According to r2SCAN+rVV10, K3SiTe3 [C2/m] has an electron density of states mass of 0.96 m_e, an effective density of conduction states at 300 K of 2.4e+19 per cm³, a distance to the next conduction band of 0.59 eV, a hole mass of 1.1 m_e, a hole density of states mass of 1.1 m_e and an effective density of valence states at 300 K of 3e+19 per cm³.